Li2Tl2GeTe4 (Ibam) by HSEsol -> calculated band gap 0.86 eV
LaSc3TiS8 (R-3m) by a learned potential, quasi-harmonic to first order, on a structure that the potential relaxed and DFT didn't -> thermal expansion along c at 300 K by a learned potential 10.5 10⁻⁶/K
B2AsP (P-4m2) by DFT-r2SCAN -> mean linear thermal expansion at 300 K in the full quasi-harmonic approximation by r2SCAN 3.7 10⁻⁶/K, share of the positive part of the expansion at 300 K that modes with a negative Grüneisen parameter cancel, by r2SCAN 0.00 %
α-quartz-type gallium arsenate, wavelength: 193, thickness: 1000, diameter: 30, bias: 2, gap: G0W0, bands: semilocal by a photodiode's simulation (drift-diffusion, with G0W0's gap and AMSET on r²SCAN's bands) (remark: for evenly absorbed light, since the calculation absorbs none) -> photodiode bandwidth 0.57 GHz, saturation current density 160.6 A/cm²
Ti4Fe2As3 (Amm2), (131) surface by DFT-r2SCAN -> surface energy 1.48 J/m²
PbBAsO5 (P31) by Boltzmann equation in r²SCAN -> share of the lattice thermal conductivity that is tunnelling between modes at 300 K by the Boltzmann equation in r2SCAN 38.60 %, ratio of the best direction's lattice thermal conductivity to the worst's at 300 K by the Boltzmann equation in r2SCAN 3.13, lattice thermal conductivity in r2SCAN at 300 K in the worst direction 0.70 W/(m K), mean width of the phonons, as a share of their frequency, at 300 K by the Boltzmann equation in r2SCAN 6.22 %, mean lattice thermal conductivity at 300 K by the Boltzmann equation in r2SCAN 1.20 W/(m K)
Ta6Nb5Rh (Immm) by DFT-PBEsol -> formation energy -0.12 eV per atom
Hf2ZrGe2 (P4/mbm), (100) surface by DFT-r2SCAN -> surface energy 1.97 J/m²